{"formula": "C", "sg": "Fd-3m", "case": "substitutional Cr atom, charge 0, spin 1, about Td symmetry, nucleus: C with 4 C at 1.50 to 1.56 Å, 2.57 Å from the atom with the most spin, mean of 12 alike", "xc": "r2SCAN on HSE06 geometries", "remark": "in a test radical the isotropic part was over 25% off the all-electron value", "¹³C isotropic hyperfine parameter a_iso [MHz]": 15.5, "b(¹³C) (where A∥ = a + 2b) [MHz]": 1.64}
{"formula": "4H-SiC", "case": "Si on the C site next to substitutional vanadium on the Si site, 4H polytype, charge -1, spin 1, on the quasi-cubic site of C and the quasi-cubic site of Si, about C3v symmetry, nucleus: C with 4 Si at 1.87 to 1.89 Å, 3.99 Å from the atom with the most spin, mean of 6 alike", "xc": "PBEsol on HSE06 geometries", "¹³C isotropic hyperfine parameter a_iso [MHz]": 6.91, "b(¹³C) (where A∥ = a + 2b) [MHz]": 0.56, "Voronoi atomic spin population ρ [electrons]": 0.011}